| Crystal | Symmetry | Method | Result |
|---|---|---|---|
| monoclinic Bi₄V₂O₁₁ | C2 | DFT-r2SCAN | nearest neighbours (V–O) 1.69 Å; nearest neighbours (Bi–O) 2.17 Å |
| monoclinic Rb₆AuI₃Br₂ | C2/m | r2SCAN+rVV10 | mean Bader charge (Rb) 0.82 e; mean Bader charge (Au) -0.80 e; mean Bader charge (I) -0.81 e; mean Bader charge (Br) -0.84 e |
| orthorhombic Ba₄Au₃Ge | Pmm2 | DFT-r2SCAN | width of hyperbolic range 0.00 eV; mean interband ε2 from 800 to 2500 nm 23 |
| NdY3S6 | P21/m | DFT-r2SCAN | elastic constant (C44) 37.5 GPa; elastic constant (C55) 36.1 GPa; elastic constant (C66) 24.6 GPa; elastic constant (C15) 0.0 GPa; elastic constant (C25) -1.2 GPa; elastic constant (C35) -9.0 GPa |
| orthorhombic CsK₂Sn₂Cl₇ | Imm2 | r2SCAN+rVV10 shifted to the HSE06 gap | refractive index at long wavelengths 1.89; electronic permittivity 3.58; refractive index at 589 nm 2.01; birefringence at long wavelengths 0.170; birefringence at 589 nm 0.283; Abbe number 7.7 |
| tetragonal Ra₂SnO₄ | I4/mmm | r2SCAN shifted to the HSE06 gap | onset of direct absorption at 1 per μm 4.23 eV; theoretical onset above band gap 0.42 eV; onset of direct absorption at 10 per μm 4.77 eV; direct absorption at 589 nm 0.00 per μm; efficiency of an ideal solar cell 0.5 μm thick by direct absorption 0.0 % |
| tetragonal KSn₂Cl₅ | I4/mcm | r2SCAN+rVV10 | bulk over shear modulus 1.63; longitudinal sound speed 3.06 km/s; transverse sound speed 1.78 km/s; mean sound speed 1.98 km/s; Debye temperature 196 K; minimum lattice thermal conductivity 0.41 W/(m K) |
| hexagonal Ti₂RhPtAl₂ | P6̄m2 | DFT-r2SCAN | log moment slope with log volume 6.07; hydrostatic bulk modulus 154 GPa |
| monoclinic C₁₀H₈Cl₂I₂N₂Pt | C2/c | r2SCAN with spin–orbit coupling | valence spin splitting 0.00 meV; valence spin splitting coefficient α 0.00 eV Å; conduction spin splitting 0.00 meV; conduction spin splitting coefficient α 0.00 eV Å |
| rhombohedral Rb₂Ni₃PdF₁₂ | R3̄m | r2SCAN+U | energy of formation -2.28 eV/atom |
| hexagonal TaNi₆Al | P6₃/mmc | DFT-r2SCAN | states at the Fermi level per eV per atom of its element (Ta 5d) 0.056; states at the Fermi level per eV per atom of its element (Ni 3d) 0.15; states at the Fermi level per eV per atom of its element (Al 3p) 0.12 |
| monoclinic Li₂CrZr₂S₆ | C2/m | DFT-r2SCAN | mean Bader basin volume (Li) 3.7 Å³; mean Bader basin volume (Cr) 9.8 Å³; mean Bader basin volume (Zr) 12.6 Å³; mean Bader basin volume (S) 27.3 Å³ |
| tetragonal LaRhIrP₂ | P4/nmm | DFT-r2SCAN | states at the Fermi level per eV per atom of its element (La 5d) 0.51; states at the Fermi level per eV per atom of its element (La 4f) 0.095; states at the Fermi level per eV per atom of its element (Rh 4d) 0.81; states at the Fermi level per eV per atom of its element (Ir 5d) 0.28; states at the Fermi level per eV per atom of its element (P 3p) 0.28 |
| tetragonal Fr₂EuBr₄ | I4/mmm | r2SCAN+rVV10 | mean electron mass 0.35 m_e |
| tetragonal Ba₂MgPt₃Ge₄ | P4̄m2 | DFT-r2SCAN | mean Bader basin volume (Ba) 24.3 Å³; mean Bader basin volume (Mg) 6.8 Å³; mean Bader basin volume (Pt) 25.6 Å³; mean Bader basin volume (Ge) 20.7 Å³ |
| monoclinic ScMg₂Ag₈ | C2/m | DFT-r2SCAN | reflectance (450 nm) 68 %; reflectance (550 nm) 68 %; reflectance (633 nm) 71 %; reflectance (650 nm) 71 % |